Computed values

With PBEsol ΔSCF on r²SCAN+rVV10 geometries, we obtain for a C atom (in C5H7O2; bonded to H and 2 C) of reacted acetylacetone (enol) (split into C5H7O2 (on In) and H (on O)) on bixbyite In₂O₃ exposing an adsorbate-free (111) plane (adsorption density 0.56 nm⁻²) (remark: other products may be lower) a C 1s core-electron binding energy (CEBE) from the adsorbate-free substrate's vacuum level on a scale anchored to one measured line of 289.59 eV.
Calculations on SiCl₂CH₃ adsorbate on NiSi₂(111), Si-terminated with rev-vdW-DF2 yield a net charge of the adsorbed species by Bader analysis of -0.09 e, a change in work function due to adsorption of one adsorbate per 1.15 nm² of 0.03 eV and a top harmonic vibrational frequency of the adsorbed species of 3030 cm⁻¹.
With BEEF-vdW on rescaled rev-vdW-DF2 geometries, we obtain for Hf-doped ferromagnetic Co(0001) (one Co site substituted, 4.0 Å below the surface) (remark: the same calculation in rev-vdW-DF2 missed its lab check on pure metals) a Hf_Co defect formation energy (μ_Hf from solid Hf, μ_Co from ferromagnetic bulk Co) of 0.07 eV.
Calculations on Cl/InP(110) with 1.4 Cl atoms nm⁻² adsorbed on the originally clean surface (surface area of 1.47 nm² per cell) with HSE06//r²SCAN+rVV10 (remark: r2SCAN+rVV10 missed its lab check on level shifts) yield an energy of the highest occupied electronic state in the slab's upper half, with the vacuum level at zero of -6.04 eV and a LUMO level of the upper half of the slab relative to vacuum of -4.20 eV.
With CCSD(T)//ωB97X-D3(BJ), we obtain for electron-impact cracking of HCN gas to CN⁺ + H + 2e⁻ (parent molecule: hydrogen cyanide) an Eth (thermochemical, 0 K) of 19.38 eV.
Calculations on O adatom on Rh(111) precovered with 6.0 CO per nm² (in-plane cell area 1.01 nm²) with r²SCAN+rVV10//rev-vdW-DF2 (remark: the same calculation in rev-vdW-DF2 missed its lab check on clean surfaces; the slab's lower magnetic state isn't used) yield a formation energy (reference species: H₂O(g), H₂(g)) of 0.52 eV and a change in adsorbate binding energy from the clean surface (positive = weakened, negative = strengthened) of 0.36 eV.
With r2SCAN, we obtain for an additional Bi atom in F-doped silica glass (SiOF) with 7% F (charge state +3, EF at midgap, averaged over the lowest-energy site of each cell) (remark: not checked against measurements; the glass is a bond-switching model) a solution energy with bulk bismuth as the reference state of 7.67 eV and an E_sol vs. isolated Bi atom of 5.39 eV.
Calculations on a Zn atom (neighbours O at 1.90, 1.92 and 1.98 Å; H at 1.72 Å; nearest metal Ga at 2.85 Å; 1.72 Å from the defect) at interstitial H (charge 0; as H on metal; nearest metals Zn at 1.6 Å, Zn at 1.7 Å, Zn at 2.6 Å, Zn at 2.7 Å and Ga at 3.3 Å) in amorphous gallium zinc oxide with an atomic Ga:Zn ratio of 1:5 with r2SCAN (remark: a learned potential made the glass; the structure isn't a minimum in HSE06; this form is never the stable one in HSE06) yield a s-channel spin population in the atom's projector augmented-wave sphere of -0.007 electrons, an atomic p spin population (PAW sphere) of 0.004 electrons and a d-projected spin population within the atomic PAW sphere of 0.044 electrons.
With transition-state theory on r²SCAN+rVV10, we obtain for the reaction Si2H6(g) + H* → SiH3* + SiH4(g) (exchange with a surface group; the molecule's Si atom gives one of its own H atoms to the leaving group, and takes the surface's) at a surface Si atom on biaxially strained H-covered Si(001)-(2×1), ε = −3.0% (A = 2.22 nm² per surface cell) (remark: not checked against measurements) a log10 of the rate in s⁻¹ per unoccupied site for gas-phase reactant at 1 Torr crossing the barrier at 400 °C of -9.4, a log10 of the rate in s⁻¹ per unoccupied site for gas-phase reactant at 1 Torr crossing the barrier at 600 °C of -6.6, a log10 of the rate in s⁻¹ per unoccupied site for gas-phase reactant at 1 Torr crossing the barrier at 800 °C of -4.8, a log10 of the rate in s⁻¹ per unoccupied site for gas-phase reactant at 1 Torr crossing the barrier at 1000 °C of -3.5, a log10 k_ads→TS (k in s⁻¹) at 400 °C of -0.6 and a log10 k_ads→TS (k in s⁻¹) at 600 °C of 2.4.
Calculations on Ir at an interstitial site in 4H-silicon carbide (total spin moment of 1 μB in the 0 charge state and 0 μB in the -1 charge state) with HISS + one-dimensional multiphonon theory with HSE06 coupling (remark: such values missed their lab check badly, and real capture can be far faster) yield an electron capture cross section by direct multiphonon emission at room temperature for the defect in charge state 0 of 1.3e-17 cm².
Calculations on ZrO₂:La (Pca2₁, 6.25% cation-site substitution, 1.56% of O sites vacant for charge balance) (film orientation (111), -3% biaxial strain, Zr₃₀La₂O₆₃ simulation cell, one quasi-random structure) with r²SCAN+rVV10 yield an effective coordination of La atoms of 7.1, an average first-shell bond length of La of 2.398 Å, an effective coordination of Zr atoms of 6.5, an average first-shell bond length of Zr of 2.122 Å, an effective coordination of O atoms of 3.3 and an average first-shell bond length of O of 2.127 Å.
With ωB97M-V/SMD//B3LYP-D4, we obtain for the wet-etch step in which aqueous OH⁻ breaks the Si-Ge bond of the SiGe cluster model Si(GeH₃)(OH)₂-GeH₃ (associative attack at 1 molar etchant, with 3 more water molecules included explicitly) (remark: this method missed its lab check) a ΔE_elec of the reactant complex vs. separated reactants of -89.9 kJ/mol, a ΔE_elec of TS1 (Si-O formation) vs. separated reactants of -40.0 kJ/mol, a ΔEel (separated reactants → INT1 adduct) of -81.7 kJ/mol, an electronic energy of the second saddle point (Si-Ge breaking) relative to the separated-reactant asymptote of -79.2 kJ/mol, a ΔEel(separated reactants → IM2, bond broken and new group on the central atom) of -113.3 kJ/mol and an electronic energy of the hydrogen-transfer transition state (TS3) referenced to the infinitely separated reactants of -87.3 kJ/mol.
Calculations on gaseous AlF2Cl (name: chlorodifluoroaluminium) with ωB97M-V without VV10//ωB97X-D3(BJ) (remark: not checked against measurements) yield a mean static electronic polarizability volume α′ of 5.16 Å³.
Calculations on dissociative ionization of gaseous PF₅ into PF₄ + F⁺ + 2 e⁻ by electron impact with r²SCAN-D4//ωB97X-D3(BJ) (remark: not checked against measurements) yield an Eth (thermochemical, 0 K) of 22.94 eV.
Calculations on a C atom (in C5H7O2; bonded to O and 2 C; one of 2 alike) of reacted acetylacetone (enol) (split into C5H7O2 (on Al) and H (on O)) on bare α-Al2O3(0001) (coverage 0.73 per nm²) with r²SCAN ΔSCF on r²SCAN+rVV10 geometries (remark: other products may be lower; less sure, as electrons probably drifted into a level that the hole pulls down) yield a C 1s core-electron binding energy (CEBE) from the adsorbate-free substrate's vacuum level on a scale anchored to one measured line of 292.53 eV.
Calculations on a Zn atom (bonded to 4 O at 1.95 to 2.04 Å) in amorphous InGaZnO₄ generated with a cooling rate of 270 K/ps (melt-quench model no. 1, without defects) with HSE06 on r²SCAN geometries (remark: such values missed their lab check; a learned potential made the glass) yield a zinc-67 quadrupolar coupling C_Q of 13.1 MHz.
With r²SCAN+rVV10, we obtain for SiH₂Cl₂/Ge(100)-(2×1)-H (one H bonded to each dimer atom) (molecular adsorption, coverage 0.78 nm⁻²) (remark: not checked against measurements) an E_ads (negative for stable adsorption) of -0.31 eV.
Calculations on monoclinic β-Ga₂O₃ (C2/m) with 8.33% of the Ga atoms replaced by Nb (3.2×10²¹ cm⁻³) (periodic supercell, dopant charge state q = 0, site next to 6 O, undoped r2SCAN cell parameters, site point group m, SOC not included) with HSE06 on r²SCAN geometries (remark: not checked against measurements) yield a mean energy of the minority-spin Nb d level in the conduction band (above the valence band edge) of 7.40 eV, a bottom of the minority-spin Nb d level in the conduction band (above the valence band edge) of 6.97 eV, a top of the minority-spin Nb d level in the conduction band (above the valence band edge) of 8.00 eV, an occupancy of the minority-spin Nb d resonance in the conduction band of 0.0 % and a share on Nb of the minority-spin Nb d level in the conduction band of 63 %.
With r²SCAN+rVV10//rev-vdW-DF2, we obtain for MoP (space group P-6m2) (remark: not checked against measurements) a formation free energy at 200 °C with harmonic phonons, referenced to solid Mo and black phosphorus of -0.700 eV per atom, a formation free energy at 300 °C with harmonic phonons, referenced to solid Mo and black phosphorus of -0.695 eV per atom and a formation free energy at 400 °C with harmonic phonons, referenced to solid Mo and black phosphorus of -0.689 eV per atom.
Calculations on adsorbed Al(C₂H₅)₃ on Al/Sc-terminated Al₃Sc(111) with rev-vdW-DF2 (remark: this method missed its lab check) yield an adsorption energy (negative values indicate binding) of -1.43 eV and an energy of formation from Al(s), CH₄(g) and H₂(g) of 2.98 eV.
Calculations on the H-transfer step from adsorbed CH₃CH₂CH₃ to the Mo(110) surface, CH₃CH₂CH₃* → CH₃CH₂CH₂* + H* with rev-vdW-DF2 (remark: not checked against measurements) yield a reaction energy with each species adsorbed separately of -0.77 eV.
With transition-state theory on r²SCAN+rVV10, we obtain for the reaction Si-O + H2O → Si-OH + H-O of one molecule with one Si-O bond in non-crystalline Si₄O₅N₂ (at a typical Si–O–Si linkage of 149°, breaking bond 1.61 Å, target Si bonded to 3 O and 1 N, leaving O to 2 Si) (remark: not checked against measurements; a learned potential made the glass; no tunnelling or back reaction) a lg A at 25 °C (prefactor A in s⁻¹, incl. ZPVE contribution) of 12.6, a decadic logarithm of the rate coefficient in s⁻¹ for a molecule in the site neighbouring the bond at 400 °C of -2.9, a log10 per-bond rate (s⁻¹, equilibrated with 1 bar of gas, 400 °C) of -9.5, a lg A at 400 °C (prefactor A in s⁻¹, incl. ZPVE contribution) of 12.2, a decadic logarithm of the rate coefficient in s⁻¹ for a molecule in the site neighbouring the bond at 900 °C of 3.4 and a log10 per-bond rate (s⁻¹, equilibrated with 1 bar of gas, 900 °C) of -3.3.
Calculations on monoclinic (P21/c) ZrO2 with Sc on 6.25% of the cation sites and compensating vacancies on 1.56% of the O sites (clamped to the polar phase's (001) plane at +1% biaxial strain, in its own lowest orientation, one quasi-random Zr30Sc2O63 cell) with r2SCAN (remark: not checked against measurements) yield an energy relative to the polar o-phase (Pca2_1) film of -46.1 meV per formula unit.
Calculations on monoclinic P21/c Hf₀.₅Zr₀.₅O₂ with 3.12% cation-site Mg doping and 1.56% of O sites vacant for charge compensation (fully relaxed, single Zr₁₆Hf₁₅MgO₆₃ SQS) with r²SCAN+rVV10 yield a mean Bader net atomic charge on magnesium of 1.77 e, a mean Bader net atomic charge on hafnium of 2.72 e, a mean Bader net atomic charge on zirconium of 2.68 e and a mean Bader net atomic charge on oxygen of -1.36 e.
With PBEsol on HSE06 geometries, we obtain for interstitial H (charge +1; 4.0 Å into the orthorhombic Hf0.5Zr0.5O2 from the interface; nearest its centre are H at 0.0 Å, O at 1.0 Å and O at 2.0 Å) in a stack of orthorhombic-phase (100) Hf₀.₅Zr₀.₅O₂ on top of a-SiO₂ (remark: atoms' shifts narrowly missed their lab check; one small model of the interface; the alloy is an ordered stand-in) an initial-state O 1s binding energy shift due to the defect, for a single atom 1.0 Å from the defect centre of 1.28 eV, an initial-state O 1s binding energy shift due to the defect, for a single atom 2.0 Å from the defect centre of 0.27 eV, an initial-state O 1s binding energy shift due to the defect, for a single atom 2.2 Å from the defect centre of 0.17 eV, an initial-state O 1s binding energy shift due to the defect, for a single atom 2.4 Å from the defect centre of 0.17 eV, an initial-state Zr 3d binding energy shift due to the defect, for a single atom 2.5 Å from the defect centre of 0.21 eV and an initial-state Hf 4f binding energy shift due to the defect, for a single atom 2.5 Å from the defect centre of 0.05 eV.
Calculations on one H2 molecule in organosilicate glass (SiCOH) with two methyl groups to three Si (modelled as Si27C18O45H54) (at one cell's bottleneck, centred 2.01 Å from the nearest atom of the undisturbed glass, closest contact H to H 2.38 Å, at the transition state) with r²SCAN+rVV10 (remark: the glass is a bond-switching model; the top is approximate, as no saddle converged) yield a QTAIM charge of the molecule of 0.00 e, an internuclear distance of the molecule's bond of 0.744 Å, a Δr_max of the host atoms of 0.67 Å and a distortion energy of the glass matrix of 0.05 eV.
With r²SCAN+rVV10, we obtain for atomic F on unsupported 1L WSe₂ (0.66/nm² coverage) a minimum F-Se distance between adsorbate F and surface Se of 2.01 Å.
Calculations on the reaction O-[C3H9Si]* + HfCl4 → O-HfCl3* + [C3H9Si]Cl at a full inhibitor layer of (dimethylamino)trimethylsilane (bound by SiMe3(NMe2) + H* → SiC3H9* + C2H7N; 3.0 per nm²) on hydroxylated m-ZrO₂(-111), bridging OH coverage 4.5 nm⁻² (A = 1.33 nm² per cell) with r²SCAN+rVV10 (remark: not checked against measurements; the top may be a constrained point on the way into the layer) yield a ΔETS (vs. separated reactants) of 0.47 eV.
Calculations on an isolated pair of neutral Hg and Tl atoms (lowest electronic state found, relative to the separate atoms) with scalar-relativistic r²SCAN (remark: not checked against measurements; lacks spin-orbit coupling, which matters here) yield an interatomic potential energy U(r) at r = 2 Å of 5.689 eV, an interatomic potential energy U(r) at r = 2.2 Å of 2.115 eV, an interatomic potential energy U(r) at r = 2.4 Å of 0.594 eV, an interatomic potential energy U(r) at r = 2.6 Å of -0.022 eV and an interatomic potential energy U(r) at r = 2.8 Å of -0.240 eV.
Calculations on an isolated system of one neutral hafnium atom and one neutral rhenium atom (pair energy minus the sum of the isolated-atom energies, lowest state found) with scalar-relativistic LDA (remark: not checked against measurements) yield an interatomic potential energy U(r) at r = 0.45 Å of 7133.0 eV, an interatomic potential energy U(r) at r = 0.5 Å of 5011.3 eV, an interatomic potential energy U(r) at r = 0.6 Å of 2536.4 eV, an interatomic potential energy U(r) at r = 0.7 Å of 1357.2 eV, an interatomic potential energy U(r) at r = 0.8 Å of 760.7 eV and an interatomic potential energy U(r) at r = 0.9 Å of 436.5 eV.
Calculations on the gas-phase dissociative electron attachment e⁻ + ZnHPh → ZnH⁻ + Ph with PBE0-D3(BJ)//ωB97X-D3(BJ) (remark: not checked against measurements) yield an Eth (thermochemical, 0 K) of 2.60 eV.
Calculations on the reaction Sn (adatom) + Sb (top layer) → Sn (top layer) + Sb (adatom) (incorporation of an adatom) on clean Si(001)-2×1, with its top layer of Sb (in-plane supercell area of 2.36 nm²) with r²SCAN+rVV10 yield a Hirshfeld charge of the Sn atom (as an adatom) of 0.16 e.